Relaxed structures from a DFT study of O on Si's site at the Frank partial of interstitial type in Si (Fd-3m)

They can include metastable forms and reference structures, such as a clean host or a free molecule. Learned potentials proposed many of the starting structures, and made any amorphous part.

The defect in the dipole's cell (OSi623), relaxed in r2SCAN:
624
Lattice="20.0514 -20.3168 -0.0005 20.2121 20.3168 -0.0013 0 0 15.3992" pbc="T T T"
Si 25.358 -12.388 0.019
Si 18.631 -9.8 0.011
Si 20.884 -9.031 0.035
Si 14.133 -6.784 0.038
Si 25.557 6.786 0.032
Si 18.794 9.025 0.043
Si 25.576 9.178 -0.002
Si 21.044 9.769 0.019
Si 14.337 12.412 0.034
Si 16.614 12.975 0
Si 25.377 -10.042 0.056
Si 27.661 -9.506 0.101
Si 27.664 -7.119 0.117
Si 20.918 -6.674 0.074
Si 29.928 -6.528 0.128
Si 23.2 -5.975 0.095
Si 16.367 -5.907 0.063
Si 23.251 -3.596 0.133
Si 16.383 -3.525 0.115
Si 11.799 -2.817 0.118
Si 18.661 -2.742 0.125
Si 21.034 2.75 0.123
Si 27.897 2.83 0.103
Si 23.312 3.531 0.109
Si 16.448 3.606 0.139
Si 23.323 5.911 0.061
Si 16.49 5.984 0.101
Si 9.774 6.567 0.131
Si 18.769 6.673 0.079
Si 12.038 7.151 0.118
Si 12.036 9.536 0.102
Si 14.32 10.067 0.065
Si 29.955 -4.121 0.167
Si 25.542 -2.882 0.16
Si 18.712 -0.368 0.188
Si 20.989 0.377 0.184
Si 14.162 2.896 0.167
Si 9.755 4.168 0.176
Si 25.561 -0.463 0.257
Si 14.173 0.472 0.278
Si 11.911 -0.296 0.427
Si 27.835 0.316 0.381
Si 31.47 1.346 1.408
Si 8.302 -1.339 1.478
Si 6.014 -1.138 1.606
Si 33.753 1.104 1.588
Si 5.948 1.124 1.659
Si 3.837 1.953 1.743
Si 33.347 4.665 1.73
Si 19.747 -19.156 1.761
Si 17.543 -16.017 1.819
Si 19.74 -15.217 1.846
Si 6.387 -4.77 1.842
Si 8.505 -3.637 1.838
Si 35.856 -1.956 1.771
Si 33.734 -1.14 1.827
Si 37.81 1.964 1.771
Si 31.201 3.622 1.819
Si 33.316 7.019 1.809
Si 22.137 16.004 1.846
Si 22.108 18.346 1.758
Si 19.965 19.151 1.791
Si 24.115 -16.064 1.87
Si 26.44 -13.251 1.943
Si 19.746 -12.887 1.89
Si 15.259 -12.269 1.866
Si 21.981 -12.152 1.915
Si 15.272 -9.904 1.91
Si 10.807 -9.585 1.879
Si 17.497 -9.037 1.938
Si 10.856 -7.204 1.883
Si 33.34 -4.727 1.921
Si 35.637 -4.253 1.902
Si 6.36 4.739 1.899
Si 28.836 7.202 1.87
Si 22.191 9.03 1.947
Si 28.885 9.583 1.88
Si 24.419 9.887 1.921
Si 17.703 12.163 1.929
Si 24.43 12.244 1.889
Si 19.943 12.874 1.91
Si 26.613 13.22 1.863
Si 19.946 15.201 1.875
Si 28.739 -10.434 2.03
Si 22.007 -9.816 1.957
Si 24.283 -9.183 1.982
Si 31 -7.481 2.04
Si 24.308 -6.819 2.018
Si 17.518 -6.671 1.981
Si 26.589 -6.197 2.045
Si 12.977 -6.04 1.965
Si 19.78 -5.889 2.002
Si 12.967 -3.601 2.033
Si 19.816 -3.523 2.043
Si 15.228 -2.741 2.047
Si 24.468 2.748 2.038
Si 19.88 3.531 2.045
Si 26.726 3.61 2.019
Si 19.91 5.895 2.006
Si 26.713 6.045 1.959
Si 13.103 6.213 2.047
Si 22.173 6.669 1.984
Si 15.383 6.833 2.024
Si 8.691 7.502 2.04
Si 15.406 9.197 1.992
Si 17.68 9.826 1.965
Si 10.952 10.454 2.03
Si 13.253 13.265 1.961
Si 26.632 -3.789 2.078
Si 28.91 -3.14 2.129
Si 22.106 -2.789 2.06
Si 22.14 -0.411 2.11
Si 17.571 0.422 2.121
Si 17.592 2.8 2.066
Si 10.789 3.159 2.136
Si 13.067 3.804 2.082
Si 15.304 -0.343 2.175
Si 24.414 0.351 2.154
Si 28.829 -0.7 2.397
Si 10.87 0.719 2.429
Si 8.817 -0.066 3.344
Si 30.887 0.08 3.274
Si 34.696 1.929 3.524
Si 5.046 -1.929 3.559
Si 7.134 1.595 3.588
Si 20.76 -18.349 3.69
Si 32.513 -1.601 3.715
Si 2.894 -1.16 3.671
Si 36.848 -1.161 3.698
Si 36.833 1.149 3.691
Si 2.847 1.153 3.674
Si 34.51 4.213 3.708
Si 32.138 7.665 3.745
Si 18.936 18.344 3.712
Si 20.822 -16.007 3.77
Si 23.04 -15.268 3.796
Si 16.462 -15.241 3.752
Si 23.073 -12.954 3.839
Si 16.428 -12.921 3.796
Si 18.639 -12.109 3.819
Si 11.963 -10.274 3.786
Si 14.117 -9.188 3.837
Si 9.706 -6.547 3.797
Si 5.186 -4.22 3.76
Si 9.727 -4.155 3.786
Si 32.244 -3.89 3.846
Si 7.44 3.88 3.822
Si 29.967 4.15 3.761
Si 29.987 6.538 3.779
Si 25.576 9.179 3.848
Si 27.738 10.244 3.806
Si 21.052 12.106 3.838
Si 27.783 12.609 3.792
Si 23.264 12.917 3.813
Si 23.23 15.238 3.776
Si 16.651 15.268 3.827
Si 18.867 16.004 3.793
Si 25.352 -12.394 3.868
Si 25.368 -10.051 3.906
Si 18.647 -9.768 3.862
Si 20.895 -9.015 3.885
Si 14.135 -6.79 3.882
Si 20.922 -6.664 3.924
Si 23.201 -5.972 3.946
Si 16.369 -5.91 3.91
Si 23.323 5.911 3.911
Si 18.768 6.674 3.929
Si 25.557 6.786 3.882
Si 18.793 9.025 3.894
Si 21.044 9.768 3.872
Si 14.318 10.063 3.917
Si 14.335 12.406 3.889
Si 16.616 12.957 3.859
Si 27.652 -9.52 3.951
Si 27.649 -7.139 3.967
Si 29.911 -6.556 3.98
Si 29.93 -4.163 4.023
Si 23.247 -3.595 3.984
Si 16.384 -3.527 3.962
Si 25.534 -2.885 4.011
Si 11.799 -2.817 3.968
Si 18.663 -2.743 3.973
Si 18.715 -0.369 4.034
Si 20.994 0.377 4.03
Si 21.034 2.75 3.972
Si 27.893 2.823 3.951
Si 14.162 2.896 4.016
Si 23.312 3.53 3.957
Si 16.448 3.608 3.989
Si 9.753 4.166 4.027
Si 16.489 5.987 3.953
Si 9.772 6.564 3.981
Si 12.036 7.148 3.969
Si 12.034 9.532 3.954
Si 25.525 -0.463 4.114
Si 14.173 0.472 4.127
Si 27.784 0.308 4.244
Si 11.913 -0.296 4.275
Si 8.303 -1.34 5.332
Si 31.391 1.353 5.269
Si 33.676 1.145 5.401
Si 6.016 -1.139 5.464
Si 5.933 1.123 5.524
Si 19.758 -19.152 5.618
Si 35.837 -1.947 5.624
Si 33.728 -1.106 5.629
Si 3.816 1.951 5.617
Si 37.83 1.978 5.617
Si 33.303 4.776 5.643
Si 22.09 18.347 5.601
Si 19.942 19.155 5.63
Si 24.11 -16.066 5.721
Si 17.559 -15.998 5.678
Si 19.753 -15.208 5.702
Si 13.078 -13.217 5.691
Si 19.752 -12.877 5.743
Si 15.262 -12.242 5.724
Si 10.816 -9.598 5.714
Si 10.86 -7.214 5.723
Si 6.386 -4.771 5.695
Si 35.624 -4.246 5.743
Si 8.505 -3.639 5.69
Si 31.187 3.644 5.665
Si 6.355 4.738 5.748
Si 28.839 7.205 5.713
Si 28.887 9.583 5.726
Si 24.43 12.245 5.741
Si 26.614 13.22 5.715
Si 19.941 15.213 5.722
Si 22.135 16.006 5.696
Si 26.436 -13.252 5.794
Si 21.986 -12.148 5.767
Si 15.272 -9.885 5.764
Si 22.008 -9.812 5.808
Si 24.283 -9.183 5.834
Si 17.501 -9.026 5.79
Si 17.519 -6.663 5.833
Si 12.98 -6.045 5.811
Si 33.329 -4.731 5.776
Si 26.716 6.045 5.806
Si 22.173 6.668 5.834
Si 22.191 9.03 5.799
Si 15.403 9.205 5.849
Si 17.682 9.822 5.82
Si 24.419 9.888 5.772
Si 17.704 12.156 5.787
Si 19.939 12.882 5.759
Si 13.249 13.263 5.816
Si 28.736 -10.437 5.881
Si 30.997 -7.488 5.892
Si 24.306 -6.819 5.869
Si 26.585 -6.2 5.895
Si 19.782 -5.886 5.853
Si 26.624 -3.793 5.928
Si 12.969 -3.604 5.88
Si 19.815 -3.521 5.895
Si 22.104 -2.788 5.913
Si 15.229 -2.742 5.895
Si 24.465 2.748 5.888
Si 17.592 2.799 5.915
Si 19.879 3.531 5.894
Si 26.725 3.608 5.866
Si 13.069 3.804 5.933
Si 19.91 5.897 5.857
Si 13.104 6.214 5.899
Si 15.383 6.838 5.877
Si 8.689 7.499 5.891
Si 10.95 10.45 5.882
Si 28.901 -3.15 5.979
Si 22.128 -0.411 5.965
Si 15.305 -0.344 6.022
Si 17.573 0.42 5.968
Si 24.394 0.352 6.012
Si 10.791 3.159 5.987
Si 28.81 -0.711 6.241
Si 10.879 0.719 6.277
Si 30.857 0.086 7.135
Si 8.829 -0.066 7.191
Si 34.673 1.965 7.312
Si 5.03 -1.927 7.409
Si 7.152 1.596 7.431
Si 2.874 -1.159 7.519
Si 36.837 -1.14 7.543
Si 2.801 1.155 7.548
Si 36.806 1.172 7.521
Si 20.701 -18.35 7.581
Si 20.823 -16.008 7.627
Si 23.042 -15.268 7.649
Si 16.466 -15.228 7.606
Si 16.431 -12.908 7.648
Si 11.953 -10.239 7.65
Si 9.714 -6.558 7.644
Si 5.181 -4.218 7.611
Si 9.732 -4.163 7.633
Si 32.52 -1.563 7.557
Si 29.961 4.167 7.611
Si 34.51 4.243 7.563
Si 29.981 6.555 7.63
Si 32.116 7.716 7.618
Si 27.787 12.606 7.641
Si 23.224 15.242 7.629
Si 18.861 16.014 7.64
Si 18.924 18.356 7.561
Si 23.073 -12.954 7.691
Si 25.353 -12.392 7.72
Si 18.643 -12.103 7.671
Si 18.649 -9.762 7.713
Si 14.116 -9.175 7.693
Si 20.897 -9.012 7.736
Si 14.135 -6.782 7.735
Si 32.251 -3.857 7.697
Si 7.442 3.883 7.67
Si 25.558 6.786 7.728
Si 18.793 9.027 7.749
Si 25.578 9.178 7.696
Si 21.043 9.771 7.722
Si 27.741 10.242 7.655
Si 21.049 12.112 7.687
Si 23.261 12.92 7.663
Si 16.613 12.968 7.709
Si 16.645 15.28 7.67
Si 25.371 -10.048 7.757
Si 27.655 -9.515 7.802
Si 27.653 -7.132 7.818
Si 20.924 -6.661 7.776
Si 29.917 -6.548 7.83
Si 23.203 -5.97 7.798
Si 16.369 -5.905 7.762
Si 23.248 -3.594 7.836
Si 16.384 -3.524 7.814
Si 11.802 -2.821 7.816
Si 18.662 -2.741 7.824
Si 21.031 2.75 7.821
Si 27.892 2.827 7.798
Si 23.308 3.53 7.806
Si 16.449 3.606 7.838
Si 23.324 5.91 7.76
Si 16.49 5.984 7.802
Si 9.774 6.568 7.832
Si 18.769 6.674 7.781
Si 12.038 7.152 7.821
Si 12.035 9.536 7.806
Si 14.316 10.08 7.775
Si 14.329 12.43 7.754
Si 29.938 -4.152 7.873
Si 25.535 -2.883 7.863
Si 18.711 -0.368 7.887
Si 20.987 0.377 7.884
Si 14.163 2.895 7.866
Si 9.755 4.169 7.877
Si 25.521 -0.461 7.965
Si 14.177 0.471 7.977
Si 11.916 -0.299 8.125
Si 27.781 0.308 8.091
Si 31.386 1.362 9.103
Si 8.306 -1.343 9.175
Si 33.679 1.191 9.19
Si 6.019 -1.139 9.305
Si 5.953 1.123 9.361
Si 3.842 1.954 9.449
Si 19.642 -19.143 9.506
Si 17.545 -16.005 9.532
Si 13.073 -13.205 9.54
Si 6.389 -4.772 9.541
Si 8.509 -3.642 9.536
Si 35.829 -1.923 9.472
Si 33.73 -1.053 9.494
Si 37.669 1.968 9.534
Si 31.184 3.651 9.508
Si 33.301 4.791 9.493
Si 22.123 16.012 9.547
Si 22.074 18.356 9.452
Si 19.922 19.164 9.485
Si 24.117 -16.062 9.571
Si 19.745 -15.216 9.554
Si 26.442 -13.246 9.645
Si 19.746 -12.882 9.595
Si 15.261 -12.239 9.577
Si 21.982 -12.149 9.619
Si 15.273 -9.882 9.617
Si 10.811 -9.589 9.582
Si 17.501 -9.024 9.641
Si 10.859 -7.208 9.584
Si 35.63 -4.223 9.588
Si 6.361 4.743 9.599
Si 28.835 7.209 9.568
Si 22.193 9.028 9.646
Si 28.885 9.586 9.58
Si 24.422 9.886 9.62
Si 17.698 12.172 9.641
Si 24.432 12.243 9.588
Si 19.936 12.888 9.609
Si 26.616 13.218 9.562
Si 19.929 15.22 9.573
Si 28.743 -10.426 9.732
Si 22.009 -9.813 9.659
Si 24.285 -9.18 9.684
Si 31.005 -7.468 9.744
Si 24.31 -6.816 9.72
Si 17.52 -6.661 9.684
Si 26.591 -6.193 9.746
Si 12.979 -6.043 9.666
Si 19.782 -5.884 9.704
Si 33.33 -4.655 9.653
Si 12.969 -3.603 9.733
Si 19.816 -3.52 9.746
Si 15.229 -2.742 9.747
Si 24.462 2.749 9.736
Si 19.88 3.529 9.745
Si 26.718 3.613 9.709
Si 19.912 5.894 9.706
Si 26.713 6.048 9.655
Si 13.105 6.213 9.748
Si 22.174 6.667 9.682
Si 15.384 6.834 9.724
Si 8.694 7.508 9.742
Si 15.406 9.199 9.694
Si 17.679 9.833 9.672
Si 10.957 10.464 9.734
Si 13.247 13.319 9.681
Si 26.631 -3.788 9.781
Si 28.91 -3.143 9.83
Si 22.105 -2.787 9.764
Si 22.128 -0.409 9.817
Si 17.572 0.42 9.821
Si 17.593 2.798 9.766
Si 10.79 3.158 9.836
Si 13.069 3.804 9.782
Si 15.305 -0.344 9.875
Si 24.395 0.354 9.865
Si 28.813 -0.713 10.085
Si 10.877 0.718 10.126
Si 8.826 -0.07 11.038
Si 30.849 0.091 10.969
Si 34.401 1.983 11.233
Si 5.041 -1.93 11.25
Si 7.152 1.595 11.28
Si 20.744 -18.35 11.388
Si 2.887 -1.16 11.357
Si 36.818 -1.143 11.409
Si 2.834 1.152 11.367
Si 34.507 4.264 11.41
Si 18.912 18.363 11.416
Si 20.83 -16.007 11.474
Si 23.047 -15.262 11.497
Si 16.474 -15.233 11.462
Si 16.425 -12.913 11.502
Si 23.08 -12.947 11.54
Si 18.638 -12.105 11.523
Si 11.955 -10.256 11.51
Si 14.114 -9.182 11.548
Si 9.709 -6.55 11.498
Si 5.184 -4.22 11.457
Si 9.729 -4.158 11.486
Si 36.583 1.155 11.463
Si 7.444 3.882 11.52
Si 29.95 4.161 11.456
Si 29.975 6.548 11.483
Si 32.122 7.691 11.485
Si 25.578 9.177 11.548
Si 27.74 10.242 11.509
Si 21.051 12.108 11.53
Si 27.785 12.607 11.493
Si 23.263 12.919 11.509
Si 23.227 15.241 11.471
Si 16.628 15.314 11.536
Si 18.852 16.021 11.495
Si 25.361 -12.381 11.57
Si 25.384 -10.033 11.607
Si 18.648 -9.764 11.564
Si 20.897 -9.012 11.587
Si 14.134 -6.786 11.589
Si 20.925 -6.66 11.626
Si 23.205 -5.967 11.647
Si 16.368 -5.908 11.614
Si 32.324 -3.691 11.599
Si 32.674 -1.349 11.556
Si 27.884 2.837 11.639
Si 23.324 5.91 11.611
Si 18.769 6.672 11.628
Si 25.558 6.785 11.581
Si 18.794 9.024 11.593
Si 21.045 9.768 11.568
Si 14.319 10.071 11.615
Si 14.334 12.417 11.585
Si 16.608 12.991 11.566
Si 27.671 -9.49 11.653
Si 27.683 -7.097 11.668
Si 29.953 -6.496 11.679
Si 30.002 -4.079 11.727
Si 23.252 -3.59 11.686
Si 16.383 -3.526 11.665
Si 25.54 -2.875 11.713
Si 11.801 -2.818 11.667
Si 18.661 -2.742 11.675
Si 18.712 -0.369 11.739
Si 20.989 0.377 11.737
Si 21.034 2.75 11.673
Si 14.163 2.895 11.716
Si 23.312 3.53 11.658
Si 16.448 3.606 11.688
Si 9.756 4.169 11.726
Si 16.491 5.983 11.651
Si 9.775 6.568 11.681
Si 12.039 7.152 11.669
Si 12.037 9.537 11.654
Si 25.533 -0.453 11.815
Si 14.175 0.472 11.827
Si 27.798 0.329 11.935
Si 11.914 -0.297 11.975
O 33.157 1.572 12.248
Si 31.596 1.424 12.81
Si 8.302 -1.341 13.026
Si 6.014 -1.138 13.155
Si 5.947 1.123 13.209
Si 19.725 -19.156 13.301
Si 37.779 1.949 13.302
Si 3.835 1.954 13.293
Si 22.096 18.346 13.291
Si 19.951 19.152 13.324
Si 24.116 -16.063 13.419
Si 17.563 -16.027 13.378
Si 19.752 -15.216 13.401
Si 13.084 -13.232 13.413
Si 19.749 -12.885 13.442
Si 15.258 -12.25 13.433
Si 10.81 -9.589 13.432
Si 10.857 -7.207 13.433
Si 6.387 -4.771 13.391
Si 8.505 -3.639 13.387
Si 35.825 -1.865 13.367
Si 31.182 3.664 13.356
Si 6.361 4.742 13.447
Si 33.302 4.757 13.351
Si 28.835 7.203 13.422
Si 28.886 9.583 13.432
Si 24.43 12.244 13.437
Si 26.614 13.219 13.413
Si 19.941 15.208 13.411
Si 22.134 16.004 13.392
Si 26.442 -13.248 13.493
Si 21.985 -12.147 13.467
Si 15.272 -9.891 13.471
Si 22.013 -9.81 13.508
Si 24.291 -9.172 13.533
Si 17.498 -9.03 13.492
Si 17.519 -6.666 13.535
Si 12.978 -6.041 13.516
Si 33.338 -4.713 13.469
Si 35.605 -4.178 13.461
Si 26.712 6.045 13.508
Si 22.174 6.668 13.533
Si 22.192 9.03 13.496
Si 15.406 9.199 13.54
Si 17.681 9.826 13.515
Si 24.42 9.887 13.47
Si 17.703 12.163 13.479
Si 19.941 12.879 13.451
Si 13.255 13.276 13.508
Si 28.742 -10.427 13.579
Si 31.005 -7.47 13.589
Si 24.321 -6.806 13.568
Si 26.605 -6.173 13.595
Si 19.78 -5.887 13.554
Si 26.657 -3.76 13.628
Si 12.968 -3.602 13.582
Si 19.816 -3.522 13.596
Si 22.104 -2.788 13.613
Si 15.228 -2.741 13.597
Si 33.873 -0.666 13.584
Si 24.468 2.748 13.59
Si 17.592 2.798 13.616
Si 19.88 3.53 13.595
Si 26.726 3.609 13.567
Si 13.069 3.804 13.632
Si 19.911 5.895 13.556
Si 13.105 6.213 13.597
Si 15.384 6.834 13.572
Si 8.694 7.507 13.59
Si 10.955 10.462 13.58
Si 28.94 -3.085 13.672
Si 22.134 -0.41 13.668
Si 15.304 -0.343 13.725
Si 17.57 0.421 13.671
Si 24.404 0.352 13.717
Si 10.79 3.159 13.686
Si 28.919 -0.625 13.91
Si 10.876 0.719 13.976
Si 31.044 0.16 14.737
Si 8.825 -0.068 14.888
Si 34.607 1.476 14.905
Si 5.037 -1.928 15.103
Si 7.15 1.596 15.128
Si 20.742 -18.349 15.231
Si 2.882 -1.162 15.21
Si 36.839 1.117 15.239
Si 2.832 1.152 15.217
Si 34.471 3.883 15.158
Si 20.83 -16.007 15.323
Si 16.386 -15.362 15.286
Si 23.046 -15.265 15.347
Si 16.39 -13.007 15.342
Si 9.707 -6.549 15.348
Si 5.184 -4.218 15.308
Si 9.728 -4.156 15.335
Si 32.575 -1.568 15.269
Si 36.935 -1.183 15.268
Si 29.971 4.144 15.322
Si 29.98 6.536 15.334
Si 32.118 7.697 15.33
Si 27.784 12.608 15.342
Si 23.228 15.239 15.323
Si 18.878 15.985 15.343
Si 18.999 18.314 15.27
Si 23.078 -12.951 15.388
Si 18.609 -12.154 15.368
Si 11.953 -10.252 15.359
Si 14.113 -9.179 15.396
Si 32.277 -3.86 15.384
Si 7.442 3.882 15.369
Si 27.738 10.243 15.358
Si 21.05 12.109 15.382
Si 23.263 12.917 15.36
Si 16.646 15.292 15.363
